DFT results

| crystal | case | method | remark | log10 of the equilibrium fractional coverage by the intact molecule at 250 °C, ignoring reactions |
|---|---|---|---|---|
| amorphous HfO2 with 6.7×10¹⁴ OH/cm² | tris(cyclopentadienyl)lanthanum adsorbed on a full inhibitor layer of butanethiol (bound by BuSH + OH* → C4H9S* + H2O; 3.3 per nm²), less one molecule per cell,, 1.19 nm² cell, gas at 10 Pa | transition-state theory on ωB97M-V//r2SCAN+rVV10 | not checked against measurements; one patch of a glass that a learned potential made; with estimated vibrations | -0.1 |